Cu2Ga2TeS3 (C2, monoclinic) by the study of doping limits (r2SCAN, against HSE06's band edges) → E_C − E_F at the n-type doping limit 0.63 eV, p-type pinning energy relative to the VBM -0.11 eV
Mg2ZnBN3 (P6_3/mmc, hexagonal) by the study of doping limits (r2SCAN, against HSE06's band edges) → E_C − E_F at the n-type doping limit 0.19 eV, p-type pinning energy relative to the VBM -0.46 eV